{"formula": "m-HfO2", "case": "defect pair of Sn replacing Hf and C replacing O (Sn_Hf–C_O), O site surrounded by 4 Hf atoms averaging 2.20 Å away, m_tot(q = 0) = 2 μB, m_tot(q = -1) = 1 μB, q = 0 not in its ground-state configuration", "xc": "HISS", "remark": "one charge is never the lowest (negative U); this method missed its lab check", "(0/-) defect level above the top of the valence band [eV]": 3.30, "(0/-) defect level below the bottom of the conduction band [eV]": 3.28}
{"formula": "gaseous Cu(acac)(C2Me2)", "case": "name: (acetylacetonato)(2-butyne)copper", "xc": "binary-encounter-Bethe (BEB) theory on G0W0 levels//ωB97X-D3(BJ)", "remark": "not checked against measurements", "maximum total electron-impact ionization cross section [Å²]": 29.7, "electron kinetic energy at the ionisation cross-section peak (E_peak) [eV]": 85}
{"formula": "rearranged form of bare β-Si3N4(0001)", "case": "one impact of a neutral 25 eV N atom, incident along the normal, on a line that passes 1.78 Å from N 0.8 Å below the top and 0.46 Å from Si 1.9 Å below the top, slab at 0 K, depths below the host's highest atom, negative above it", "xc": "r²SCAN molecular dynamics", "remark": "one trajectory, not a mean", "potential energy change at 22.6 fs [eV]": 9.15, "potential energy change at 29 fs [eV]": 8.93, "potential energy change at 42.4 fs [eV]": 13.10, "potential energy change at 93.9 fs [eV]": 10.52, "potential energy change at 162.5 fs [eV]": 7.16, "potential energy change at 219.4 fs [eV]": 5.55}
{"formula": "Si", "case": "substitutional Ir impurity (Ir_Si), total magnetic moment 0 μB for q = +1 and 1 μB for q = 0", "xc": "HISS", "remark": "this method missed its lab check", "(+/0) defect level above the top of the valence band [eV]": 0.71, "(+/0) defect level below the bottom of the conduction band [eV]": 0.71, "experiment": "Si (Fd-3m): defect level below the conduction band = 0.62 eV (for Ir, donor, substitutional, DLTS)"}
{"formula": "a-In–Ga–Zn–O with cation ratio In:Ga:Zn = 10:1:1", "case": "O atom (bonded to 2 In and 1 Zn; 3.23 Å from the defect) at an O vacancy with one H 2.5 Å away (charge -1; as H on metal; the missing O was bonded to 2 In and 1 Ga; the metals nearest to the vacant site are In at 1.4 Å, Ga at 1.6 Å, In at 2.2 Å, In at 3.2 Å and In at 3.5 Å)", "xc": "LAK on r²SCAN geometries", "remark": "such values missed their lab check; a learned potential made the glass; metals trap two of the electrons, and in HSE06 such forms are almost never as stable as charge +1", "C_Q(¹⁷O) [MHz]": 3.80}
{"formula": "bare AlN(10-10)", "case": "ordered monolayer of the phosphonic acid C11H23O3P (R-PO(OH)2 → RPO3H* + H*, R = undec-10-enyl, H* on a surface anion), 3.24 molecules per nm², 1 per cell", "xc": "r²SCAN+rVV10 on rev-vdW-DF2 geometries", "remark": "not checked against measurements; protons moved, so the layer isn't quite the equation's product", "average reaction energy per adsorbate (uncoated surface and gas as reference, negative = favourable) [eV]": -7.68}
{"formula": "Mo(110)-(2×1) with 0.5 ML of O in threefold hollow sites", "case": "N atom (in C12H30HfN3; bonded to 2 C and Hf; one of 3 alike) of reacted Hf(NEt2)4 (split into C12H30HfN3 (on O) and C4H10N (on Mo)), adsorbed at a surface density of 0.55 × 10¹⁴ per cm²", "xc": "r²SCAN ΔSCF on r²SCAN+rVV10 geometries", "remark": "not checked against measurements; other products may be lower", "core-level N 1s binding-energy shift (relative to N bonded to 2 C and Hf in gaseous Hf(NEt2)4, after adding the adsorbate-free surface's work function) [eV]": -0.02, "initial-state part of the N 1s shift (relative to N bonded to 2 C and Hf in gaseous Hf(NEt2)4, after adding the adsorbate-free surface's work function) [eV]": 1.56, "final-state (screening) part of the N 1s shift (relative to N bonded to 2 C and Hf in gaseous Hf(NEt2)4, after adding the adsorbate-free surface's work function) [eV]": -1.58}
{"formula": "amorphous SiO2 with 4.1 OH/nm²", "case": "reaction O-H* + O-NbCl4* → (O)2NbCl3* + HCl (later ligand exchange; following O-H* + NbCl5 → O-NbCl4* + HCl; the grafted Nb is bonded to one O and one OH of the surface), periodic surface cell, 1.45 nm²", "xc": "ωB97M-V//r²SCAN+rVV10", "remark": "not checked against measurements; one patch of a glass that a learned potential made", "energy change of reaction, final state = separated products [eV]": 0.78, "reaction energy to infinitely separated products (best site among those sampled) [eV]": 0.62, "ΔE_rxn (adsorbed products, before desorption) [eV]": 0.39, "ΔE_des of the gaseous product [eV]": 0.39}
{"formula": "SiO2 on (001) silicon", "case": "added O atom (bonded to 2 Si at 1.64 to 1.65 Å with an angle of 136°; 0.7 Å into the Si from the interface) at a Si dangling bond (backed by three Si, a model of the Pb1 centre) with added O (charge 0; spin moment 1 μB; 0.6 Å into the Si from the interface) in a stack", "xc": "PBEsol ΔSCF on HSE06 geometries", "remark": "atoms' shifts narrowly missed their lab check; one small model of the interface; the mean of any spin-split line; the defect has rebonded away from its first site; includes this model's interface dipole", "oxygen 1s binding energy minus its average over the interior of the amorphous SiO2 lacking the defect [eV]": -1.58}
{"formula": "Ni atom inserted into amorphous Zn2SiO4", "case": "ground-state site in each structural model, averaged over models", "xc": "HSE06 on r²SCAN geometries", "remark": "not checked against measurements; a learned potential made the glass; charge or spin leaves the guest in some cells; an electronic state is unsure", "(+/0) defect level above the top of the valence band [eV]": 3.60, "(0/-) defect level above the top of the valence band [eV]": 3.67}
{"formula": "theta-Al2O3", "case": "defect pair of an Al vacancy and Hf replacing Al (V_Al–Hf_Al), energetically preferred configuration in each charge state", "xc": "r2SCAN", "remark": "not checked against measurements", "lowest principal value of the defect elastic dipole, q = -2, Fermi energy at the valence-band maximum (expansion positive) [eV]": -18.7, "intermediate principal value of the elastic dipole tensor (positive = expansive) for charge state -2, Fermi level at the VBM [eV]": 14.8, "most positive principal value of the elastic dipole tensor for charge state -2, Fermi level pinned at the VBM (positive for an expansive defect) [eV]": 19.7}
{"formula": "dissociation of adsorbed Si3H8 into adsorbed SiH3SiH2 and SiH3 on the Si-terminated (112) surface of tetragonal MoSi2 carrying 2.4 (CH3)3CN per nm²", "case": "cell cross-section 1.65 nm^2", "xc": "harmonic transition-state theory on RPBE//rev-vdW-DF2", "remark": "the barrier may be too high, as the path starts above the reactants' lowest state; the layer rearranges into a higher form than its reference, and a lower one may exist; only an estimate, as no saddle converged", "log10 of the reverse rate constant in s⁻¹ at 300 °C, per site at unit coverages": -1.1, "log10(s_r) at 300 °C, with s_r the reactive sticking coefficient without blocking by the layer": -26.4}
{"formula": "a-In–Ga–Zn–O with cation ratio In:Ga:Zn = 5:1:3", "case": "O atom (neighbours Ga at 1.84 Å (which has 4 O), Zn at 1.94 Å (4 O), Zn at 2.20 Å (5 O), Zn at 2.40 Å (5 O); 3.26 Å from the defect) at an O vacancy (charge +2; the missing O was bonded to 2 In and 2 Zn; nearest metals Zn at 2.4 Å, In at 2.6 Å, Zn at 2.6 Å, In at 2.7 Å and In at 3.3 Å)", "xc": "HSE06 ΔSCF on r²SCAN geometries", "remark": "not checked against measurements; a learned potential made the glass; includes a lasting rearrangement of the glass; without the cell's charged background, about 0.2 eV higher per unit of positive charge", "E_B(O 1s) − ⟨E_B(O 1s, defect-free film)⟩ [eV]": -0.20}
{"formula": "amorphous In-Zn oxide (In:Zn = 5:1)", "case": "O atom (bonded to 4 In at 2.14 to 2.22 Å) (the lower in coupling of 2 such), defect-free, quenched sample 3", "xc": "LAK on r²SCAN geometries", "remark": "such values missed their lab check; a learned potential made the glass", "C_Q(¹⁷O) [MHz]": -1.81}
{"formula": "amorphous indium-zinc oxide (1:3 In:Zn)", "case": "Zn atom (bonded to 4 O; 3.64 Å from the defect) at an O vacancy with one H 3.7 Å away (charge -1; as H on metal; the missing O was bonded to 4 Zn; the metals nearest to the vacant site are Zn at 1.3 Å, Zn at 1.7 Å, Zn at 1.7 Å, Zn at 2.8 Å and In at 3.3 Å)", "xc": "r2SCAN", "remark": "such values missed their lab check; a learned potential made the glass; it may ionize in a larger cell; metals trap two of the electrons, and in HSE06 such forms are almost never as stable as charge +1; includes a lasting rearrangement of the glass", "⁶⁷Zn quadrupole coupling constant (C_Q) [MHz]": 28.0, "η (EFG)": 0.73}
{"formula": "HNMe2 adsorbed on GaN(0001), with three Cl for every four top Ga atoms", "case": "coverage 0.95 per nm², intact", "xc": "ωB97M-V//r²SCAN+rVV10", "remark": "not checked against measurements; the slab has an unscreened polarization field", "adsorption energy, defined as E(adsorbate/surface) − E(surface) − E(free adsorbate) [eV]": -0.35}
{"formula": "tetragonal HfSiO4", "sg": "I41/amd", "case": "defect pair of an O vacancy and La replacing Hf (V_O–La_Hf), charge +2, spin 1/2, about C1 symmetry, nucleus: La with 7 O at 2.28 to 2.44 Å, part of the defect, 4.83 Å from the atom with the most spin", "xc": "HSE06", "remark": "the defect's images may have set the spin's place; the isotropic part lacks core polarization", "smallest-magnitude principal value of the ¹³⁹La hyperfine tensor [MHz]": 4.84, "principal ¹³⁹La hyperfine coupling of second-largest magnitude [MHz]": 4.98, "lanthanum-139 principal hyperfine constant A_zz (largest in magnitude) [MHz]": 30.1}
{"formula": "GeS2 (amorphous)", "case": "reaction S-S + H2O → S-OH + H-S of one molecule with one S-S bond, minimum encountered when sampling such bonds", "xc": "PBE0-D3(BJ) on r²SCAN+rVV10 geometries", "remark": "barely checked against measurements; a learned potential made the glass; probably about 0.2 eV too low, to judge by coupled cluster on molecules", "E(TS) − E(free molecule) − E(empty glass) [eV]": 1.87}
{"formula": "magnesium-doped InAlP2 (P-4m2) containing 6.8×10²⁰ cm⁻³ of substitutional Mg_In (6.25% of that sublattice)", "case": "chemically ordered alloy, periodic neutral impurities, r2SCAN lattice of the undoped host, spin-orbit coupling neglected", "xc": "r2SCAN", "remark": "not checked against measurements", "Γ→Z conduction valley energy at fraction 0.21 relative to the conduction band edge (undoped host) [eV]": 0.133, "Δ(E_valley − E_CBM) on doping for the conduction valley at fraction 0.21 from Γ toward Z [eV]": -0.003, "E_c(R) − E_CBM in the undoped host [eV]": 0.264, "variation with doping of E_c,R − E_CBM [eV]": 0.027}
{"formula": "N_O near the SiO2/Al0.25Ga0.75N polar-face interfaces", "case": "interface 2 between Al0.25Ga0.75N (N face, (000-1)) and amorphous SiO2, 2.5 Å into the SiO2, 2 Si nearest neighbours", "xc": "HSE06", "remark": "one site in one model; includes a wider rearrangement of the stack; not converged with the cell's size; this method missed its lab check", "energy of the +3/+2 transition level relative to the valence-band edge of Al0.25Ga0.75N [eV]": 0.45, "conduction band minimum of Al0.25Ga0.75N minus the (+3/+2) charge transition level [eV]": 3.27, "defect level (+3/+2) above E_V of a-SiO2 [eV]": 1.30, "E_CBM(a-SiO2) − ε(+3/+2) [eV]": 6.17, "energy of the +2/+1 transition level relative to the valence-band edge of Al0.25Ga0.75N [eV]": 0.91, "conduction band minimum of Al0.25Ga0.75N minus the (+2/+1) charge transition level [eV]": 2.81}
{"formula": "tetragonal Ti2CN", "sg": "I41/amd", "case": "diffusion of interstitial Cd, atomically ordered alloy", "xc": "r2SCAN", "remark": "not checked against measurements", "E_m along [100] [eV]": 1.77, "barrier to long-range 3D migration [eV]": 2.12, "dissolution energy of Cd at the rate-limiting saddle point (reference: bulk cadmium) [eV]": 13.84, "true interstitial energy above the ground-state configuration on a host lattice site [eV]": 0.91, "migration barrier for purely interstitial diffusion, without occupying a host lattice site [eV]": 0.85}
{"formula": "one adsorbed Sb atom on the bare (110) surface of InP", "xc": "HSE06+D3(BJ)//r²SCAN+rVV10", "remark": "not checked against measurements", "E_b of the adatom relative to the free atom (negative = bound) [eV]": -2.140}
{"formula": "cubic Al3InP4", "sg": "P-43m", "case": "Ti replacing Al (Ti_Al), atomically ordered alloy", "xc": "DD-RSH-CAM", "remark": "this method missed its lab check on levels", "300 K emission peak width (FWHM) for capture of a CBM electron by the +1 charge state [eV]": 0.30}
{"formula": "second TS in the aqueous Si-O bond-breaking reaction between HF and the Si(OH)F2-OSiH3 cluster model of SiO2", "case": "6 further explicit waters, etchant at 1 mol/L, associative path; at this point: H transfer", "xc": "ωB97M-V/SMD//B3LYP-D4", "Wiberg bond index of the Si–O bond to the leaving group": 0.45, "partial charge on the central Si from IAO population analysis [e]": 2.01, "leaving O atom charge (IAO) [e]": -0.89}